Computed values

| Crystal | Space group | System | Functional | Remark | Result | expt. |
|---|---|---|---|---|---|---|
| HfO2 | Pca2_1, #29 | (La_Hf–Mg_Hf) defect complex | DFT-HSE06 | - | binding energy of the complex (energy released on pairing) for La_Hf′ + Mg_Hf′′ -> (La_Hf-Mg_Hf)′′′ -0.20 eV | - |
| parawollastonite (CaSiO3) | P21/c | Li on Ca's site, site 4e at 0.03 0.12 0.25 | r2SCAN with HSE06 band edges | further charges may be stable | trap level E_t − E_v (0/−) 1.97 eV; trap depth E_c − E_t (0/−) 4.74 eV | - |
| CaLaFeVO6 | Pc, #7 | Vac_Ca×, Ca-rich limit | r2SCAN+U | - | E_f 6.3 eV | - |
| AlSb | F-43m | Si on Al's site, in the growth that favours it most | r2SCAN+rVV10 with HSE06 band edges | - | defect formation energy ΔH_D,q (q = +1, E_F = E_V) 0.04 eV; defect formation energy ΔH_D,q (q = -1, E_F = E_V) 2.95 eV; defect formation energy ΔH_D,q (q = -2, E_F = E_V) 5.04 eV | - |
| ZnBeTe2 | Pmn2_1, #31 | Be_i, optimal growth conditions for forming the defect | r2SCAN+rVV10 with HSE06 band edges | - | defect formation energy ΔH_D,q (q = +2, E_F = E_V) 0.86 eV; defect formation energy ΔH_D,q (q = +1, E_F = E_V) 2.16 eV; defect formation energy ΔH_D,q (q = 0, E_F = E_V) 3.57 eV; defect formation energy ΔH_D,q (q = -1, E_F = E_V) 5.65 eV; defect formation energy ΔH_D,q (q = -2, E_F = E_V) 8.21 eV | - |
| Ga0.867Ru0.133Sb | F-43m, #216 | random mixed crystal | r2SCAN+rVV10 | - | E_form -0.1 eV/atom | - |
| BaSe | Pm-3m | (111) surface, ending in half a plane of Ba over Se, from the bulk band edges | r2SCAN+rVV10 | - | E_vac − E_VBM 3.7 eV | BaSe (cubic, Fm-3m): ionisation energy = 4.7 eV (298 K, photoelectric threshold) |
| Cd2ZnSe3 | Imm2, #44 | Al_Zn | r2SCAN+rVV10 with HSE06 band edges | - | trap level E_t − E_v (+/0) 1.69 eV; trap depth E_c − E_t (+/0) 0.02 eV | - |
| spinel Y2MgS4 | Fd-3m, #227 | Al_Mg | DFT-HSE06 | further charges may be stable | trap level E_t − E_v (+/0) 2.74 eV; trap depth E_c − E_t (+/0) 0.04 eV | - |
| CaRu2O6 | P-31m, #162 | (10-11) surface, terminated by O over O and Ru, from the bulk band edges | DFT-HSE06 | - | electron affinity 4.9 eV | - |
| MgGeTeO6 | P-31c, #163 | Ge_Mg | r2SCAN with HSE06 band edges | further charges may be stable | trap level E_t − E_v (2+/0) 3.08 eV; trap depth E_c − E_t (2+/0) 1.65 eV | - |
| monoclinic ZrO2 | P21/c | C on O's site next to Si on Zr's site | PBE0 | the host may rearrange around C_O–Si_Zr(+6); C_O–Si_Zr(+6) may not be converged | trap level E_t − E_v (6+/4+) 2.36 eV | - |
| β-Ga2O3 | C2/m | S on O's site next to S on O's site | DFT-HSE06 | S_O–S_O(+4) may not be converged; the host may rearrange around S_O–S_O(+4) | net magnetic moment of the defect with charge +4 0 μB | - |
| CaGe4O9 | C2, #5 | F_O, Wyckoff position 4c at (0.22, 0.67, 0.4) | r2SCAN with HSE06 band edges | - | trap level E_t − E_v (+/−) 3.87 eV; trap depth E_c − E_t (+/−) 1.30 eV | - |
| X2-Y2SiO5 | C2/c | Mg on Y's site, site 8f at 0.14 0.12 0.84 | DD-RSH-CAM | - | trap level E_t − E_v (3+/2+) 1.02 eV; trap depth E_c − E_t (3+/2+) 7.23 eV; trap level E_t − E_v (2+/+) 2.31 eV; trap depth E_c − E_t (2+/+) 5.93 eV; trap level E_t − E_v (+/−) 2.81 eV; trap depth E_c − E_t (+/−) 5.43 eV | - |
| ZnS0.967O0.033 | P63mc | random alloy | DFT-HSE06 | - | calculated bandgap energy 3.2 eV | - |